compound  space group  case  method  remark  result
PbTiO3(001) thin-film capacitor (polar tetragonal P4mm phase) with Rh-terminated RhAl(001) electrodes at zero bias (short circuit)  -  tFE = 17 cation layers, TiO2-terminated, RhAl (CsCl type) strained to the FE lattice, sharp interfaces, single domain  PBEsol on r²SCAN+rVV10 geometries  the same calculation in r2SCAN+rVV10 missed its lab check; the electrode is strained by up to 7.8%; carriers spilled into the film in r2SCAN+rVV10, so barriers and fields reflect a pinned band edge, not the interface; includes any change in the interface's bonding  Φn(P away from electrode) − Φn(P toward electrode) 0.95 eV
Rh  Fm-3m  free-standing [100] NW (diameter 1.21 nm), 32-atom repeat unit, axial transport at 300 K  r²SCAN  not checked against measurements; magnetic here, unlike the bulk, perhaps spuriously; functionals differ widely on its moments  ballistic electrical conductance for a chemical potential shift of -0.2 eV 11.2 G₀; ballistic electrical conductance for a chemical potential shift of -0.1 eV 12.7 G₀; ballistic electrical conductance for a chemical potential shift of +0.1 eV 14.5 G₀; ballistic electrical conductance for a chemical potential shift of +0.2 eV 13.7 G₀
In-Ga-O in the amorphous phase (In:Ga at. ratio 1:2)  -  In atom (bonded to 6 O; 2.12 Å from the defect) at an O vacancy (charge +2; the missing O was bonded to 1 In and 2 Ga; nearest metals Ga at 2.1 Å, In at 2.1 Å, Ga at 2.2 Å, Ga at 2.6 Å and Ga at 3.4 Å)  r²SCAN  not checked against measurements; a learned potential made the glass; includes a lasting rearrangement of the glass; without the cell's charged background, about 0.2 eV higher per unit of positive charge; with the core hole its sign may differ  initial-state In 1s binding energy relative to the average for indium in the defect-free film 0.15 eV; initial-state ΔBE(In 1s) vs. the same atom without the defect 0.10 eV
gaseous GeMe2Cl2  -  name: dichlorodimethylgermane  ωB97M-V without VV10//ωB97X-D3(BJ)  -  permanent electric dipole moment 3.14 D